Computed values

TaVO5 (No. 85), (100) facet, 6.8 Å film
functional: DFT (r2SCAN)
remark: doubtful: it includes the strain energy of another functional's geometry
γ_surf: 0.66 J/m^2

Ir2BiO6 (No. 162), (11-20) facet, 10.6 Å film
functional: HISS
remark: not the ground state; doubtful: it includes the strain energy of another functional's geometry
γ_surf: 0.94 J/m^2

CaPtAl4 (No. 63), (110) facet, 4.0 Å film
functional: MS0
remark: doubtful: it includes the strain energy of another functional's geometry
γ_surf: 1.32 J/m^2

Rh8Co (I4/mmm), (001) surface, 3.7 Å film
functional: DFT (r2SCAN)
remark: not the ground state; doubtful: it includes the strain energy of another functional's geometry
γ_surf: 2.44 J/m^2